{"compound": "polar orthorhombic (Pca21) Hf0.5Zr0.5O2 with Be on 3.12% of the cation sites and compensating vacancies on 1.56% of the O sites", "system": "(001) film at -2% biaxial strain, one quasi-random Zr16Hf15BeO63 cell, single domain, axis 1 the long one and 3 along the polarization as counted from fluorite", "method": "DFT-LDA", "remark": "not checked against measurements", "piezoelectric constant e31 [C/m²]": -0.78, "piezoelectric constant e32 [C/m²]": -1.97, "piezoelectric constant e15 [C/m²]": -0.08, "piezoelectric constant e24 [C/m²]": 0.87}
{"compound": "H-terminated Si(001)-(2×1) apart from the reaction site, with one subsurface As atom directly below the reaction site", "system": "reaction Cl* + H* → HCl(g) (recombinative desorption) at the two atoms of one dimer (Si-Cl and Si-H), slab model with a 2.36 nm² lateral cell", "method": "r2SCAN+rVV10", "remark": "not checked against measurements; its electronic state is in doubt", "reaction energy (to the separated products) [eV]": 2.17, "desorption energy of the gaseous product [eV]": 0.18}
{"compound": "cobalt disilicide", "space_group": "Fm-3m", "system": "off-center substitutional Zr at the Co site", "method": "r2SCAN meta-GGA", "relaxation volume (192-site supercell) [Å³]": 17.2, "distance from the defect atom to the nearest Si atom [Å]": 2.47, "displacement of the Zr defect atom from the center of its site [Å]": 0.99, "Bader charge of the Zr defect atom [e]": 1.20}
{"compound": "Ti(0001) with 0.8 F per nm² on its terrace", "system": "etch step *TiF + *F → TiF2(g) (the Ti is an adatom, and takes F from the terrace), 1.19 nm² cell", "method": "r2SCAN+rVV10", "remark": "not checked against measurements; a higher saddle may lie on the way; r2SCAN+rVV10's magnetism here may be an artefact", "activation barrier [eV]": 0.61, "reverse barrier (from the adsorbed products) [eV]": 0.08}
{"compound": "gas-phase reaction [Ta(OH)5]2 → 2 Ta(OH)5", "method": "a collision-limit estimate on CCSD(T)//PBE0-D3(BJ)", "remark": "not checked against measurements", "log10 of an upper bound on the high-pressure rate constant in s⁻¹ (200 °C)": 4.2, "log10 of an upper bound on the high-pressure rate constant in s⁻¹ (300 °C)": 7.2, "log10 of an upper bound on the high-pressure rate constant in s⁻¹ (400 °C)": 9.3}
{"compound": "wurtzite GaN", "system": "(0001) film at +1% biaxial strain", "method": "r2SCAN meta-GGA", "remark": "not checked against measurements", "electromechanical coupling kt² [%]": 1.9}
{"compound": "Si(100)-(2×1):H with one H on each dimer atom", "system": "etch step (*Si)2Si(OH)2 + OH(g) → (*Si)Si(OH)3 + *Si• (OH• breaking the Si-Si back bond; once the site has reacted with 1 H2O), periodic surface cell, 1.18 nm² in area", "method": "RPBE//r2SCAN+rVV10", "remark": "not checked against measurements", "reaction energy (from the separated reactants to the product) [eV]": -1.96, "reaction energy (from the separated reactants to the product, at the best site found) [eV]": -2.51}
{"compound": "gas-phase DEA reaction MnOBr2 + e⁻ → MnOBr + Br⁻", "method": "PBE0-D3(BJ)//ωB97X-D3(BJ)", "remark": "not checked against measurements", "thermochemical threshold energy at 0 K [eV]": -0.99}
{"compound": "gas-phase dissociation Si(nBu)F3 → SiF3 + nBu", "method": "r2SCAN-D4//ωB97X-D3(BJ)", "remark": "not checked against measurements", "bond dissociation energy at 0 K [eV]": 3.88}
{"compound": "one Li adatom on free-standing monolayer h-BN with a four-atom hole (one N and its three neighbours) whose 6 rim atoms are replaced by O", "method": "r2SCAN+rVV10", "remark": "this method missed its lab check", "binding energy (at its deepest site, against the free atom, positive if bound) [eV]": 0.98, "energy relative to bulk Li (at its deepest site) [eV]": 0.64, "energy relative to an adatom on the pristine sheet (at its deepest site) [eV]": -0.83}
{"compound": "adsorbate-free Cu(111)", "system": "N atom (bonded to 2 H and C, and to Cu of the surface) of intact adsorbed MeNH2, coverage = 1.14/nm2", "method": "PBEsol ΔSCF on r2SCAN+rVV10 geometries", "remark": "not checked against measurements", "core-level N 1s binding-energy shift (relative to N bonded to 2 H and C in gaseous MeNH2, after adding the adsorbate-free surface's work function) [eV]": -0.37}
{"compound": "aqueous complexation of the [Cu(H2O)4]⁺ cation by the C7H5O2⁻ anion to produce [Cu(C7H5O2)(H2O)2] + 2 H2O", "system": "ligand, in any protonation state: benzoate", "method": "PBE0-D3(BJ)/SMD//B3LYP-D4 with no outer waters", "remark": "the same calculation in ωB97M-V/SMD missed its lab check; the method's mean absolute error on like measurements is 8.8 log units", "log10 of the binding constant at 25 °C": 7.1}
{"compound": "N in place of O at the 180° domain wall on (100) in polar orthorhombic (Pca21) Hf0.5Zr0.5O2", "system": "with the tetragonal pattern kept and the polar layers in register, cations ordered in planes that alternate along c, charge -1, defect at (0.25, 0.75, 0.25) of the non-polar parent's cell, 3-fold O site, one defect per 51 Å² of wall", "method": "HSE06 on r2SCAN+rVV10 geometries", "remark": "not checked against measurements; the fixed cell favours places midway through a step; uncorrected for its images' field, which can attract the wall", "binding energy to the wall (positive if they attract) [eV]": -0.035}
{"compound": "In-Ga-O in the amorphous phase (In:Ga at. ratio 1:1)", "system": "O atom (bonded to 3 In; 3.49 Å from the defect) at an O vacancy (charge +2; the missing O was bonded to 3 In; nearest metals In at 1.9 Å, In at 2.3 Å, In at 2.4 Å, In at 3.1 Å and Ga at 3.2 Å)", "method": "HSE06 on r2SCAN geometries", "remark": "such values missed their lab check; a learned potential made the glass", "quadrupole coupling C_Q of ¹⁷O [MHz]": 6.13}
{"compound": "alpha-quartz silicon dioxide", "system": "missing O atom neighboring H in an interstitial position (v_O–H_i), charge +1, C1 symmetry, local vibrational mode: the 2nd highest of 2 found about its light atoms, a bend or wag of H across its bond to Si, in a phonon gap", "method": "HSE06 at r2SCAN's lattice", "remark": "its lab check passed, but had no case like this; further local modes may be missing; may lie within the host's longitudinal optical band", "harmonic wavenumber [cm-1]": 892}
{"compound": "bixbyite indium(III) oxide", "system": "Si on the In site neighboring the O self-interstitial (Si_In–O_i), lowest-energy structure taken separately for each charge", "method": "DD-r2SCAN", "remark": "not checked against measurements", "lowest principal value of the elastic dipole (positive if it expands the crystal) (charge -1, Fermi level at the valence band top) [eV]": -2.1, "middle principal value of the elastic dipole (positive if it expands the crystal) (charge -1, Fermi level at the valence band top) [eV]": 2.4, "highest principal value of the elastic dipole (positive if it expands the crystal) (charge -1, Fermi level at the valence band top) [eV]": 19.2}
{"compound": "amorphous InGaZnO_x (In/Ga/Zn molar ratio 1/1/2)", "system": "O atom (bonded to 1 Ga and 2 Zn; 3.97 Å from the defect) at interstitial H (charge +1; as a hydroxyl; nearest metals Ga at 2.4 Å, Zn at 2.6 Å, Zn at 2.8 Å, Ga at 2.8 Å and In at 3.0 Å)", "method": "LAK on r2SCAN geometries", "remark": "such values missed their lab check; a learned potential made the glass", "quadrupole coupling C_Q of ¹⁷O [MHz]": 3.93}
{"compound": "amorphous Si3N4 film surface with NH2 and NH site densities of 4.3 and 4.3 nm⁻², respectively", "system": "reaction C5H7O2* + H2 → Hacac + H* at a full inhibitor layer of acetylacetone (enol) (bound by Hacac + NH2* → C5H7O2* + NH3; 3.4 per nm²), 1.16 nm² of surface per supercell", "method": "rev-vdW-DF2//r2SCAN+rVV10", "remark": "r2SCAN+rVV10 missed its lab check on layers' densities and losses; a higher saddle may lie on the way; its edge-sharing tetrahedra may be unusually reactive; one patch of a glass that a learned potential made; the slab has a lower form", "activation barrier (from the adsorbed state) [eV]": 1.98, "transition-state energy (relative to the separated reactants) [eV]": 1.89}
{"compound": "pair of neutral Si and Br atoms in vacuum", "system": "zero of energy at infinitely separated atoms, lowest electronic state obtained", "method": "scalar-relativistic PBE0", "remark": "not checked against measurements", "interaction energy (0.2 Å apart) [eV]": 9266.6, "interaction energy (0.25 Å apart) [eV]": 5772.3, "interaction energy (0.3 Å apart) [eV]": 3748.9, "interaction energy (0.35 Å apart) [eV]": 2548.1, "interaction energy (0.4 Å apart) [eV]": 1809.6, "interaction energy (0.45 Å apart) [eV]": 1334.5}
{"compound": "a free-standing (100) film of 8 cation layers cut from tetragonal (P42/nmc) Hf0.5Zr0.5O2", "system": "indexed on a 3.6 × 3.6 × 5.2 Å cell, Hf and Zr in alternate planes, with 2 × (O replaced by 2 F) on each face per 37 Å² cell", "method": "PBEsol on r2SCAN+rVV10 geometries", "remark": "not checked against measurements", "energy of the crystal that it was cut from relative to the bulk monoclinic (P21/c) phase [meV per cation]": 106.7}
{"compound": "tungsten", "space_group": "Im-3m", "system": "Rh on a lattice site (Rh_W)", "method": "r2SCAN meta-GGA", "remark": "the same calculation in PBEsol missed its lab check", "isotropic principal value of the elastic dipole (positive if it expands the crystal) [eV]": -3.2}
{"compound": "the reaction CH2N* → CH2* + N* on Al/Ni-terminated NiAl(110)", "method": "r2SCAN+rVV10//rev-vdW-DF2", "remark": "the same calculation in rev-vdW-DF2 missed its lab check", "activation barrier from the adsorbed reactant [eV]": 1.88}
{"compound": "w-AlN:Sc with Sc at 8.33% of cation sites", "system": "-1% biaxially strained (0001) film, disorder represented by a single Al44Sc4N48 SQS, concerted polarization flip through the flat-layered hexagonal structure", "method": "r2SCAN meta-GGA", "remark": "the same calculation in r2SCAN+rVV10 missed its lab check; real films switch at far lower fields", "intrinsic coercive field from the path's steepest slope (forward) [MV/cm]": 39.2, "intrinsic coercive field from the path's steepest slope (backward) [MV/cm]": 39.3}
{"compound": "HfPtGa", "space_group": "P-62c", "system": "r2SCAN-relaxed structure", "method": "r2SCAN + Boltzmann transport with a constant mean free path", "remark": "this method missed its lab check; so anisotropic that a polycrystal's value can lie far from the mean", "apparent carrier density from the size of the mean Hall coefficient at 295 K [×10²² cm⁻³]": 1.05, "Hall mobility at 295 K per nm of mean free path [cm²/(V s)]": 1.51}
{"compound": "w-GaN with 12.5% Zr and 4.17% compensating vacancies on the cation sublattice", "system": "fully relaxed, one Ga40Zr6N48 SQS, uniform switching through the layered hexagonal (P6_3/mmc) structure", "method": "DFT-LDA", "remark": "not checked against measurements", "switching barrier [meV per formula unit]": 304.3, "energy of the reversed state relative to the start, with the dopants left in place [meV per formula unit]": 3.4, "spontaneous polarization (half the charge switched along c) [μC/cm²]": 122.4}
{"compound": "low-density amorphous structure of InGaZnO4 at 4.75 grams per cubic centimetre", "system": "O atom (neighbours Zn at 1.84 Å (which has 3 O), Zn at 1.90 Å (4 O), In at 2.07 Å (6 O)), non-defective cell, melt-quench realization 3, spectrum broadened by 1 eV, photon energies calibrated using the experimental ZnO peak", "method": "r2SCAN with a full core hole", "remark": "not checked against measurements; a learned potential made the glass", "peak cross-section of the O K-edge absorption (1st of 3 peaks) [Mb]": 1.15, "peak cross-section of the O K-edge absorption (2nd of 3 peaks) [Mb]": 0.71, "peak cross-section of the O K-edge absorption (3rd of 3 peaks) [Mb]": 0.60}
{"compound": "amorphous InGaZnO_x (In/Ga/Zn molar ratio 3/1/1)", "system": "O atom (bonded to 3 In; 3.96 Å from the defect) at an O vacancy (charge +2; the missing O was bonded to 2 In and 1 Ga; nearest metals Ga at 1.9 Å, In at 2.2 Å, In at 2.2 Å, In at 3.4 Å and In at 3.8 Å)", "method": "r2SCAN meta-GGA", "remark": "not checked against measurements; a learned potential made the glass; includes a lasting rearrangement of the glass; without the cell's charged background, about 0.2 eV higher per unit of positive charge; with the core hole its sign may differ", "initial-state O 1s binding-energy shift (relative to its element's mean in the defect-free film) [eV]": -0.33, "initial-state O 1s binding-energy shift (relative to the same atom without the defect) [eV]": 0.19}
{"compound": "the gas-phase dissociative ionization e⁻ + AlEt2Cl → AlEt2 + Cl⁺ + 2 e⁻", "method": "r2SCAN-D4//ωB97X-D3(BJ)", "remark": "not checked against measurements", "thermochemical threshold energy at 0 K [eV]": 18.22}
{"compound": "the aqueous cleavage of the Sn-O bond of Sn(OH)3-OSn(OH)3 (a cluster model of SnO2) by water (helped by NH3)", "system": "3 further explicit waters, etchant at 1 mol/L, hydrolysis", "method": "r2SCAN-D4/SMD//B3LYP-D4", "remark": "this method missed its lab check; includes the metal's uptake of water; the metal may hold too few waters; forms with a further bridge, which can be much lower, were left out", "Gibbs energy of the reactant complex relative to the separated reactants (25 °C) [kJ/mol]": -111.2, "Gibbs energy of the transition state relative to the separated reactants (Sn-O breaks, 25 °C) [kJ/mol]": -76.2, "Gibbs energy of the product complex relative to the separated reactants (25 °C) [kJ/mol]": -78.7}
{"compound": "perovskite-type PbTiO3", "system": "-1% biaxially strained (001) film, P4mm structure, pseudo-cubic axes a ≤ b, single-domain fixed-strain response at 0 K", "method": "r2SCAN+rVV10 with PBEsol's Born charges and ε∞", "remark": "this method missed its lab check; functionals give different space groups; the cell is polar, so this may be a frozen ferroelectric's response; r2SCAN+rVV10 missed a lab check of how strain shifts anatase's soft mode", "polarization induced by 1 MV/cm (normal to the film, in the softer sense) [μC/cm²]": 2.63, "energy density stored at 1 MV/cm (normal to the film, in the softer sense) [J/cm³]": 1.33}
{"compound": "the gas-phase dissociative electron attachment e⁻ + SiH3Cl → SiH3⁻ + Cl", "method": "PBE0-D3(BJ)//ωB97X-D3(BJ)", "remark": "not checked against measurements", "thermochemical threshold energy at 0 K [eV]": 3.23}
{"compound": "α-quartz germania", "space_group": "P3121", "system": "missing Ge atom (v_Ge), q = -3, S = 1/2, approximately C1 symmetry", "method": "HSE06 hybrid DFT", "remark": "this charge is never the stable one", "net spin on all the Ge atoms [electrons]": -0.01, "net spin on all the O atoms [electrons]": 1.01}